Calculated properties

compound & symmetry & theory & mean atomic volume [Å³ per atom] \\
\hline
ordered Pt$_3$Si$_{0.5}$Ge$_{1.5}$ & C2/m & DFT (PBE) & 16.2 \\